## substitutional hydrogen on an oxygen site, H_O, in amorphous indium gallium zinc oxide (In:Ga:Zn = 1:1:4)
DD-PBE0 results
remark: a learned potential made the glass; not checked against measurements; some of its traps are shallow in r2SCAN, and may ionise in a larger cell; at some sites another trap is over 1 eV lower
standard deviation over sites of the transition level (+1/-1, after any downhill hop at each charge): 0.21 eV

## H interstitial in an amorphous In-W mixed oxide (In:W = 5:1 by moles of metal)
HISS results
remark: a learned potential made the glass; not checked against measurements; single trapped electrons weren't searched, and may be lower in hybrids
standard deviation over sites of the transition level (+1/-1): 0.23 eV
standard deviation over sites of the transition level (+1/-1, after any downhill hop at each charge): 0.23 eV
standard deviation over sites of the transition level (+1/-1, counting only the hydride at -1): 0.23 eV

## hydrogen interstitial (H_i) in a-In-Sn-Zn-O with In:Sn:Zn = 3:1:2
DFT (r2SCAN) results
remark: a learned potential made the glass; not checked against measurements; the RPA puts such levels lower in energy
standard deviation over sites of the transition level (+1/-1, counting only the hydride at -1): 0.17 eV

## vacant O site in amorphous In–Si–Zn oxide (In:Si:Zn = 3:1:2)
DFT (r2SCAN) results
remark: a learned potential made the glass; not checked against measurements; the RPA puts such levels lower in energy; leaves out sites that trap nothing; some of its traps are shallow in r2SCAN, and may ionise in a larger cell
standard deviation over sites of the transition level (+2/0): 0.51 eV
standard deviation over sites of the transition level (+2/0, after any downhill hop at each charge): 0.42 eV
standard deviation over sites of the transition level (+2/0, with both charges kept at one site): 0.55 eV

## Cl on O's site in amorphous InGaZnO4
DD-PBE0 results
remark: a learned potential made the glass; not checked against measurements; some of its traps are shallow in r2SCAN, and may ionise in a larger cell
standard deviation over sites of the transition level (+1/-1): 0.47 eV

## V_O in a-In-Ge-O (In:Ge = 5:1)
DFT (r2SCAN) results
remark: a learned potential made the glass; not checked against measurements; the RPA puts such levels lower in energy; some of its traps are shallow in r2SCAN, and may ionise in a larger cell; leaves out sites that trap nothing; at some sites another trap is over 1 eV lower
standard deviation over sites of the transition level (+2/0): 0.32 eV
standard deviation over sites of the transition level (+2/0, after any downhill hop at each charge): 0.38 eV
standard deviation over sites of the transition level (+2/0, with both charges kept at one site): 0.32 eV

## F on O's site in amorphous Ga-Zn oxide (Ga:Zn = 5:1)
DFT (r2SCAN) results
remark: a learned potential made the glass; not checked against measurements
standard deviation over sites of the transition level (+1/-1): 0.24 eV

## O interstitial in an amorphous Ga-Zn mixed oxide (Ga:Zn = 1:1 by moles of metal)
hybrid DFT (HSE06) results
remark: a learned potential made the glass; not checked against measurements, and a related check on crystals missed
standard deviation over sites of the transition level (0/-2): 0.20 eV
standard deviation over sites of the transition level above valence band (0/-2): 0.21 eV

## an O vacancy in amorphous SnO2
HSE06 (relaxed in HSE06) results
remark: a learned potential made the glass; not checked against measurements; the RPA puts such levels lower in energy; some of its traps are shallow in r2SCAN, and may ionise in a larger cell; at some sites another trap is over 1 eV lower
standard deviation over sites of the transition level (+2/0): 0.60 eV
standard deviation over sites of the transition level (+2/0, after any downhill hop at each charge): 0.53 eV
standard deviation over sites of the transition level (+2/0, with both charges kept at one site): 0.53 eV